Compound; Symmetry; Case; Method; Remark; Result
BiTb2O2; I4/mmm; +3% biaxial strain in the (100) plane, other dimensions held; PBE; doubtful; E(ε) − E(0) 12.13 meV atom⁻¹
GeSi3; Fmm2; -1.5% uniaxial strain along [001]; PBEsol; -; "E(ε) − E(0) 1.281 meV atom⁻¹; uniaxial stress (+ tensile, − compressive) -1.234 GPa"